DFT results

## FeTaF6 [Fm-3m]
DFT-PBEsol results
remark: without LO-TO splitting
ω$_{max}$(Γ): 581 cm^-1

## Ti2NiAu [P4mm]
DFT-PBEsol results
remark: without LO-TO splitting
ω$_{max}$(Γ): 301 cm^-1

## hexagonal ZnMoN$_{2}$ [P6$_{3}$/mmc]
DFT-PBEsol results
remark: without LO-TO splitting
ω$_{max}$(Γ): 724 cm^-1

## In6NP4As [P3m1], at 1 GPa
DFT (r2SCAN) results
remark: without LO-TO splitting
ω$_{max}$(Γ): 508 cm^-1

## RbKCaH4 [I4mm]
r2SCAN+D3(BJ) results
remark: without LO-TO splitting
ω$_{max}$(Γ): 1249 cm^-1

## trigonal Hf$_{6}$N$_{2}$O [P$\bar{3}$1m]
DFT-PBEsol results
remark: without LO-TO splitting
ω$_{max}$(Γ): 532 cm^-1

## tetragonal Ca$_{4}$Zn [I4/mmm]
DFT (r2SCAN) results
remark: without LO-TO splitting
ω$_{max}$(Γ): 175 cm^-1

## tetragonal TiNiPd$_{2}$ [P4/mmm], at 3 GPa
DFT-PBEsol results
remark: without LO-TO splitting
ω$_{max}$(Γ): 242 cm^-1

## rhombohedral AlScIn$_{2}$N$_{4}$ [R$\bar{3}$m]
DFT (r2SCAN) results
remark: without LO-TO splitting
ω$_{max}$(Γ): 661 cm^-1

## monoclinic HfTi$_{5}$Mo$_{2}$Ga$_{4}$ [C2/m], +0.8% biaxial strain in the (001) plane
DFT-PBEsol results
remark: without LO-TO splitting
ω$_{max}$(Γ): 295 cm^-1

## Heusler YAu$_{2}$In
WC results
remark: without LO-TO splitting
ω$_{max}$(Γ): 156 cm^-1

## cubic rubidium calcium bromide
DFT (LDA) results
remark: without LO-TO splitting
ω$_{max}$(Γ): 240 cm^-1

## wurtzite-derived Mg$_{2}$PN$_{3}$, +1% uniaxial strain along [001]
DFT-PBEsol results
remark: without LO-TO splitting
ω$_{max}$(Γ): 985 cm^-1

## ZnAl2Se4 [P-42m], +1.5% uniaxial strain along [110], other dimensions held
DFT-PBEsol results
remark: without LO-TO splitting
ω$_{max}$(Γ): 397 cm^-1

## tetragonal CoAg$_{2}$Cu [P4/mmm]
DFT (r2SCAN) results
remark: without LO-TO splitting
ω$_{max}$(Γ): 211 cm^-1

## tetragonal Ti$_{2}$PdCu [P4/mmm]
MACE-MPA-0 (machine-learned potential) results
remark: doubtful: it relaxed to a cell whose proportions differ from the given one's by over 8%; without LO-TO splitting
ω$_{max}$(Γ): 239 cm^-1

## trigonal Ga$_{4}$B$_{2}$As$_{3}$Sb$_{3}$ [P3m1], +1.5% biaxial strain in the (0001) plane
MACE-MPA-0 (machine-learned potential) results
remark: without LO-TO splitting
ω$_{max}$(Γ): 449 cm^-1

## CrB-type yttrium monosilicide, +1.5% biaxial strain in the (100) plane
hybrid DFT (HSE06) results
remark: without LO-TO splitting
ω$_{max}$(Γ): 328 cm^-1

## tetragonal magnesium germanium arsenide [I$\bar{4}$2d], at 1.5 GPa
LDA+SOC results
remark: without LO-TO splitting
ω$_{max}$(Γ): 305 cm^-1

## Ru3CuAl4 [Pmmm]
MACE-MPA-0 (machine-learned potential) results
remark: without LO-TO splitting
ω$_{max}$(Γ): 372 cm^-1

## CaCdO2 [P3121], on the lattice of SrCdO2
DFT (r2SCAN) results
remark: without LO-TO splitting
ω$_{max}$(Γ): 444 cm^-1

## tetragonal YCo$_{2}$P$_{2}$ [I4/mmm]
DFT (r2SCAN) results
remark: without LO-TO splitting
ω$_{max}$(Γ): 383 cm^-1

## rhombohedral PtN$_{2}$O$_{2}$ [R$\bar{3}$m], at 2 GPa
rVV10 results
remark: without LO-TO splitting
ω$_{max}$(Γ): 2416 cm^-1

## orthorhombic BeHg$_{3}$S$_{2}$Se$_{2}$ [Fmm2], +1% biaxial strain in the (001) plane
DFT-PBEsol results
remark: without LO-TO splitting
ω$_{max}$(Γ): 520 cm^-1